Compound  Case  Theory  Remark  Result
hydroxylated monoclinic HfO2(001), with 7.6 bridging OH per nm²  surface O atom (bonded to H and Hf, and to Zr of the adsorbate; 0.4 Å above the adsorbate-free surface's top heavy atom) beside reacted Zr(NMe2)4 (turned into C8H26N4Zr (with H2 from the slab, on O)), coverage 0.95 per nm²  PBEsol ΔSCF on r2SCAN+rVV10 geometries  its lab check passed, but had no case like this; other products may be lower  binding energy Eb of the oxygen 1s level with respect to the vacuum level of the surface without adsorbates (calibrated to one measured line) 536.68 eV; O 1s binding energy shift relative to the substrate peak 1.28 eV
hydroxylated wurtzite ZnO(0001) surface with 5.6 OH per nm² in bridge sites  surface O atom (bonded to Zn, and to Si of the adsorbate; accepting an H bond from O; 0.7 Å above the adsorbate-free surface's top heavy atom) beside reacted Si2Cl6 (split into Cl5Si2 (on O) and Cl (on Zn)), coverage 0.92 × 10¹⁴ cm⁻²  HSE06 ΔSCF on r2SCAN+rVV10 geometries  its lab check passed, but had no case like this; the slab has an unscreened polarization field; the slab's own field lowers the top's lines by roughly 0.2 eV against the substrate's; other products may be lower  binding energy Eb of the oxygen 1s level with respect to the vacuum level of the surface without adsorbates (calibrated to one measured line) 534.11 eV; O 1s binding energy shift relative to the substrate peak 0.99 eV
α-cristobalite SiO2(101) surface with 4.9 single silanol groups per nm²  surface O atom (bonded to Si, and to Ge of the adsorbate; 0.3 Å below the adsorbate-free surface's top heavy atom) beside the adsorbed product of the step O-GeCl3* + Sb(SiMe3)3 → O-GeCl2(Sb(SiMe3)2)* + SiMe3Cl (earlier: GeCl4 binds at O-H and loses Cl as HCl), coverage 0.61 × 10¹⁴ cm⁻²  HSE06 ΔSCF on r2SCAN+rVV10 geometries  its lab check passed, but had no case like this; the product may have lower forms; less sure, as electrons probably drifted into a level that the hole pulls down  binding energy Eb of the oxygen 1s level with respect to the vacuum level of the surface without adsorbates (calibrated to one measured line) 537.28 eV; O 1s binding energy shift relative to the substrate peak -0.67 eV
clean hexagonal La2O3(0001)  surface O atom (bonded to N of the adsorbate; 2.7 Å above the adsorbate-free surface's top heavy atom) beside reacted NF3 (split into NO (with O from the slab, on La and O) and 3 × F (on La)), coverage 0.83 × 10¹⁴ cm⁻²  HSE06 ΔSCF on r2SCAN+rVV10 geometries  its lab check passed, but had no case like this; other products may be lower; a little less sure, as it converged slowly  binding energy Eb of the oxygen 1s level with respect to the vacuum level of the surface without adsorbates (calibrated to one measured line) 537.81 eV